We ran BEEF-vdW on ordered ZrTa0.5Nb0.5Te4 (space group P-3m1) and found that its electronic density of states near the Fermi level (within about 0.4 eV) is 0.516 states/eV per atom.
We ran LDA on a (10-10) slab of InSbSe2 (space group R-3m) (9.6 Å film) and found that its electron affinity (EA) is 4.4 eV.
We ran HSE06 on Zr3CoNi2Al3 (space group P-62m) and found that its calculated electronic band gap is 0.0 eV.
When the (110) surface of Ni2AgCu5 (space group Pmm2) (10.4 Å film) is calculated with HSE06 (remark: doubtful: it includes the strain energy of another functional's geometry), the surface energy γ is 1.3 J m-2.
We ran PBEsol on a neutral Te-on-Cd antisite in Pb2CdSTe2 (space group P-3m1) (24-atom cell) (remark: doubtful: the moment doesn't fit the electron count, so bands are partly filled on this k-mesh) and found that its calculated HOMO-LUMO gap is 0.000 eV.
We ran PBEsol on a neutral W-on-Zn antisite defect (WZn) in W2Rh3Zn (space group P4/mmm) (24-atom cell) and found that its electronic density of states near the Fermi level (within about 0.4 eV) is 0.504 states/eV per atom.
When YWN3 (space group Ama2) is calculated with HSEsol, the calculated minimum vertical band gap is 2.683 eV.
When a (001) slab of Mg2Y6C (space group C2/m) (11.4 Å film) is calculated with r2SCAN, the electronic density of states near the Fermi level (within about 0.2 eV) is 1.482 states/eV per atom.
When a (010) slab of Sr2GdO4 (space group Pbam) (10.0 Å film) is calculated with PBEsol, the magnetization M is 0.9 μB per atom.
We ran HSE06 on MgSc2In (space group C2/m) and found that its volume is 23 Å³/atom.
When a neutral vacancy on the Ge sublattice (VGe) in Cu3Ge (copper germanide) (space group P6_3/mmc) (24-atom cell) is calculated with optPBE-vdW, the electronic density of states near the Fermi level (within about 0.4 eV) is 0.294 states/eV per atom.
We ran r2SCAN on a neutral vacancy on the Br sublattice (VBr) (site 1 of 4) in PBr5 (phosphorus pentabromide) (space group Pbcm) (48-atom cell) and found that its total spin moment m_s of the cell is 1.002 μB and its largest on-site spin moment is 0.179 μB.
We ran PBEsol on a neutral vacancy on the Zn sublattice (VZn) in Zr3Pd3Zn2Al (space group Amm2) (27-atom cell) (remark: doubtful: it relaxed to a cell whose proportions differ from the given one's by over 8%) and found that its electronic density of states near the Fermi level (within about 0.4 eV) is 0.701 states/eV per atom.
We ran r2SCAN on CsRbHgTe (space group P4_222) and found that its formation energy from the elements is -0.9 eV per atom.
When RbTlS2O8 (space group R32) is calculated with PBEsol, the calculated maximum gap around the Fermi energy is 3.755 eV and the calculated HOMO-LUMO gap is 2.243 eV.
We ran PBEsol on Fe3Pt (space group P6_3/mmc) and found that its K_0 is 182 GPa.
When a (001) slab of WIr8 (space group I4/mmm) (3.8 Å film) is calculated with HSE06, the calculated electronic band gap is 0.0 eV.
When a (11-20) slab of KScO2 (space group P6_3/mmc) (6.4 Å film) is calculated with r²SCAN+D3(BJ), the ionization potential (IP) is 3.9 eV.
We ran PBEsol on Rb6Zn3PTe5 (space group P1) (middle pair) and found that its total spin moment m_s of the cell is 2 μB, its largest on-site spin moment is 0.399 μB and its pair association energy (negative favors association) is -0.051 eV.
We ran rev-vdW-DF2 on substitutional Cu on the Mg site (CuMg) in ordered SrMg0.5Zn0.5 (space group R3m) (1 in 7) (remark: doubtful: it includes the strain energy of another functional's geometry) and found that its energy of substitution is -0.2 eV.
We ran r2SCAN on AgSbS (space group Pnma) (remark: doubtful) and found that its electron effective mass is 0.09 m0.
When substitutional Sn on the In site (SnIn) in HfPdIn (space group P31m) (1 in 9) is calculated with PBEsol, the energy of substitution is -0.3 eV.
We ran TM on a neutral vacancy on the O sublattice (VO) (site 2 of 6) in Sc3ZrO6 (space group P2_1/m) (40-atom cell, from the pure elements) (remark: doubtful: it includes the strain energy of another functional's geometry) and found that its defect formation enthalpy ΔH_f is 6.7 eV.
When substitutional Ti on the Zr site (TiZr) in Zr3Mo3N4 (space group R32) (1 in 12) is calculated with r2SCAN, the electronic density of states near the Fermi level (within about 0.4 eV) is 0.485 states/eV per atom.